Formula; Space group; System; Method; Remark; Result
As2 La2 O2 Pd1 Zn1; P-4m2; -0.8% [100] uniaxial strain; r2SCAN; without LO-TO splitting; highest-frequency Γ mode without LO–TO splitting 425 cm^-1
Ga2 Pt3 Sr1; P6/mmm; -; SCAN; -; formation energy per atom -1.02 eV per atom
As1 Ga3 In1 N3; Cm; -; SevenNet-l3i5 (machine-learned potential); -; volume 15.5 Å^3/atom
MnSnTaS6; P3m1; -; r2SCAN+rVV10; -; net magnetic moment μ 0.34 μB per atom
Al5Sb3Se3; Pmm2; -; r2SCAN; -; formation energy per atom -0.56 eV per atom
ordered Ba0.5Sr0.25Ca0.25CO3; Pm; -; HSE06; -; "maximum zone-centre phonon frequency ω_max of the modelled cell 1568 cm^-1; ΔE_mix vs. P21/m BaCaC2O6 and P21/m BaSrC2O6 3.043 meV per atom"
P2 V3 Zr1; I4mm; -; PET-OMat-S (machine-learned potential); -; frequency of the lowest Γ-point optical mode (negative values denote imaginary frequencies) 137.8 cm^-1
Cd1 Pb4 S1 Te4; R-3m; -1.6% (0001) biaxial strain; DD-r2SCANH; -; calculated band-gap energy 0.70 eV
ordered Sn0.25Si0.25Ge0.5; Fmm2; -; HSE06; -; calculated band-gap energy 0.34 eV
Ba1 Ga2 Se2 Te2; Cccm; -; HSE06; -; calculated band-gap energy 1.88 eV
Ir1 P1 Te1; P2_13; -; HSE06; -; calculated smallest direct gap 2.247 eV
Co1 In2; P4/mmm; -; SevenNet-0 (machine-learned potential); without LO-TO splitting; highest-frequency Γ mode without LO–TO splitting 206 cm^-1
Pd1 Si2 Y1 Zn1; I-4m2; -; PBEsol; -; "resistivity–mean free path product in the basal plane 20.02 10⁻¹⁶ Ω m²; out-of-plane (c-axis) ρλ product 21.66 10⁻¹⁶ Ω m²; isotropic Poisson ratio (VRH) 0.265; isotropic aggregate V_P 5.893 km s⁻¹; polycrystalline shear wave velocity 3.331 km s⁻¹; Debye temperature from elastic constants 433.9 K"
Ag1 Al1 Hf1 Pd1; F-43m; -; HSE06; -; formation energy per atom -0.54 eV per atom
Al1 Ga4 Ni6 Tl1; I4/mmm; -; PBEsol; -; formation energy per atom -0.31 eV per atom
Ag2 Sn1; Cmcm; -; PBEsol; doubtful: it relaxed to a cell whose proportions differ from the given one's by over 8%; volume 19.1 Å^3/atom
Co7 Rh1 Ta4; P-1; -; SevenNet-0 (machine-learned potential); -; "polycrystalline shear wave velocity 1.928 km s⁻¹; Debye temperature from elastic constants 275.5 K"
ordered Ga0.5Al0.5Se0.5S0.5; P3m1; -; M06-SX; -; calculated band-gap energy 2.19 eV
Ta10MoW; C2/m; +1.5% biaxial strain in the (001) plane; PBEsol; -; frequency of the lowest Γ-point optical mode (negative values denote imaginary frequencies) 65.63 cm^-1
Ag1 Ca1 Ni1 Si2; I-4m2; cell parameters taken from CaNiCuSi2; MS2; -; electronic DOS in a window of about ±0.2 eV centered on the Fermi energy 0.496 states/eV per atom
ordered Sn0.125Si0.875; Pmm2; cell parameters taken from GeSi7; r2SCAN; -; calculated smallest direct gap 0.441 eV
Al1 C2 Ru1 Zr4; P-6m2; -; PET-OMat-S (machine-learned potential); -; incompressibility 135 GPa
Cu1 Ga1 Ge1; P4/nmm; -; r2SCAN+SOC; -; formation energy per atom 0.04 eV per atom
In5PAs2Sb2; C2/m; +2.25% shear strain between [001] and [010]; MS-PBEl; -; electronic DOS in a window of about ±0.2 eV centered on the Fermi energy 0.497 states/eV per atom
H1 Hg1 P1 Si1; P3m1; -; HSE06; -; calculated smallest direct gap 2.053 eV
MoAl; P4/nmm; -; PET-OMAD-S (machine-learned potential); -; incompressibility 171 GPa
Li3InAl2Se6; I-4; -; r2SCAN; -; volume 24.2 Å^3/atom
Ca3 Se1 Te2; Immm; -; DD-RSH-CAM+SOC; -; calculated smallest direct gap 3.263 eV
Ca2 La1 Se3; Immm; -; r2SCAN+SOC; -; volume 26.9 Å^3/atom
GaAl3As3Bi; Pmm2; -; PBEsol; -; formation energy per atom -0.23 eV per atom
CsErS2; R-3m; +2.4% biaxial strain in the (0001) plane; r2SCAN0; -; calculated band-gap energy 3.93 eV
Zr5MoC2N4; P-6m2; -; PBEsol; -; formation energy per atom -1.22 eV per atom